Simulation summary

NH₂ on F-precovered Mo(110) (7.1 F/nm²) (slab area 1.12 × 10⁻¹⁴ cm² per cell) was studied in rev-vdW-DF2 (remark: this method missed its lab check on clean surfaces), where its formation energy ΔEf with respect to gaseous NH₃ and H₂ equals -1.00 eV and its E_ads − E_ads(clean surface), positive if weaker equals 0.24 eV.